compound & space group & case & theory & remark & surface energy [J/m^2] \\
\hline
Pa$_3$P$_4$ & I-43d & (211) surface plane, another cut & r2SCAN & - & 1.41 \\
OsSbP & P2$_1$/c & (11-1) surface plane & r2SCAN & - & 1.39 \\
MgIr2 & P63/mmc & (10-10) surface & r2SCAN & - & 1.99 \\
WIr$_6$ & P6$_3$/m & (12-30) surface plane & r2SCAN & - & 2.82 \\
Sr$_4$HfIr$_2$TaO$_{12}$ & P-1 & (110) surface plane & r2SCAN & perhaps lowered by a distortion & 1.47 \\
Ca$_6$RhCu$_5$As$_6$ & P-62m & (0001) surface plane & r2SCAN & - & 1.15 \\
β-PbO$_2$ & - & (101) surface plane & r2SCAN & - & 0.98 \\
Rb$_2$AgVSe$_4$ & Fddd & (011) surface plane & r2SCAN+rVV10 & - & 0.23 \\
LaCu$_3$SeS$_2$ & Pnma & (010) surface plane & r2SCAN+rVV10 & - & 0.73 \\
Fe$_8$Ga & C2/m & (51-1) surface plane & r2SCAN & - & 2.39 \\
Sr2NiIr & R3m & (0001) surface & r2SCAN+rVV10 & - & 0.35 \\
Ca$_2$PbZrO$_6$ & R3 & (10-14) surface plane & r2SCAN & - & 1.05 \\
MnFeSi2 & P21 & (021) surface & r2SCAN & - & 1.91 \\
Na$_3$In$_2$AlTe$_6$ & I-42d & (106) surface plane & r2SCAN+rVV10 & perhaps lowered by a distortion & 0.37 \\
Hf4AlBi2N2 & P6_3/mmc, #194 & (0001) facet & r2SCAN+rVV10 & - & 0.25 \\
HfZn$_2$Al & P4/mmm & (110) surface plane & r2SCAN & - & 1.91 \\
AgCuZnGeS$_4$ & I-4 & (213) surface plane & r2SCAN & may be polar & 0.58 \\
CuAlSi$_2$N$_4$ & Pc & (230) surface plane & r2SCAN & may be polar & 2.28 \\
RbAc$_6$P$_5$Te$_2$ & R-3m & (0001) surface plane & r2SCAN & may be polar & 0.87 \\
HgMoTe2 & P63/mmc & (0001) surface & r2SCAN+rVV10 & - & 0.23 \\
KHfTi2N4 & P21/m & (001) surface & r2SCAN & - & 0.52 \\
MnAl$_7$Nb$_8$O$_{31}$F & Pm & (010) surface plane & r2SCAN & - & 1.04 \\
CaSc$_3$Rh$_8$Ga$_4$ & Pm-3m & (110) surface plane & r2SCAN & - & 1.63 \\
HoPd2Ge & Pnma, #62 & (210) facet & r2SCAN & - & 1.40 \\
CaPb$_2$S$_3$ & C2/m & (001) surface plane & r2SCAN+rVV10 & - & 0.53 \\
MoHg$_7$As$_6$P$_6$O & P1 & (111) surface plane & r2SCAN+rVV10 & may be polar & 0.32 \\
CaNi$_4$B & P6/mmm & (21-30) surface plane, no spin & r2SCAN & - & 2.01 \\
AgC$_2$O$_2$ & P2$_1$/c & (111) surface plane & r2SCAN+rVV10 & - & 0.40 \\
Be$_2$AsN$_3$ & Cmc2$_1$ & (100) surface plane & r2SCAN & - & 1.57 \\
CaPd$_6$Ag & P4/mmm & (001) surface plane & r2SCAN+rVV10 & - & 1.63 \\
LiNbSeS & R3m & (01-12) surface plane & r2SCAN+rVV10 & may be polar & 1.28 \\
LiSrLa3ZnSb2O12 & P1 & (101) surface & r2SCAN & - & 1.17 \\